Calculated properties

formula	symmetry	theory	remark	enthalpy of mixing ΔH_mix from the C2/m end members BaAs3 and BaBi3 [meV per atom]
Ba2BiAs5	Cm	GAM	doubtful: it includes the strain energy of another functional's geometry	16.04